tetragonal zirconium oxysulfide
functional: r2SCAN
elastic shear modulus: 93 GPa
E: 238 GPa

Pb2Zr (space group P6222)
functional: r2SCAN
elastic shear modulus: 42 GPa
E: 107 GPa

SbO2F (space group Cmc21)
functional: r2SCAN+rVV10
elastic shear modulus: 30 GPa
E: 78 GPa

Cr2UB6 (space group Immm)
functional: r2SCAN
elastic shear modulus: 224 GPa
E: 517 GPa